Calculated properties

Formula & Method & Remark & Result \\
\hline
amorphous Hf62Zr33La5 oxide & r²SCAN+rVV10 & a learned potential made the glass; this method failed its lab check; its conductivities tend to be low & AF thermal conductivity at 100 K 0.430 W m⁻¹ K⁻¹; AF thermal conductivity at 150 K 0.602 W m⁻¹ K⁻¹; AF thermal conductivity at 200 K 0.732 W m⁻¹ K⁻¹; AF thermal conductivity at 250 K 0.825 W m⁻¹ K⁻¹; AF thermal conductivity at 400 K 0.973 W m⁻¹ K⁻¹; AF thermal conductivity at 500 K 1.02 W m⁻¹ K⁻¹ \\
amorphous Pb$_{0.26}$Al$_{0.17}$Bi$_{0.12}$Te$_{0.45}$O$_{1.595}$ & r²SCAN+rVV10 & a learned potential made the glass; this method failed its lab check; its conductivities tend to be low & AF thermal conductivity at 600 K 0.460 W m⁻¹ K⁻¹ \\
amorphous As17Ge10Se73 & r²SCAN+rVV10 & a learned potential made the glass; this method failed its lab check; its conductivities tend to be low & AF thermal conductivity at 100 K 0.130 W m⁻¹ K⁻¹; AF thermal conductivity at 150 K 0.137 W m⁻¹ K⁻¹; AF thermal conductivity at 200 K 0.141 W m⁻¹ K⁻¹; AF thermal conductivity at 250 K 0.142 W m⁻¹ K⁻¹; AF thermal conductivity at 400 K 0.144 W m⁻¹ K⁻¹; AF thermal conductivity at 500 K 0.145 W m⁻¹ K⁻¹ \\
amorphous Sn$_{0.44}$In$_{0.39}$Ga$_{0.17}$O$_{1.72}$ & r²SCAN+rVV10 & a learned potential made the glass; this method failed its lab check; its conductivities tend to be low & AF thermal conductivity at 600 K 0.885 W m⁻¹ K⁻¹ \\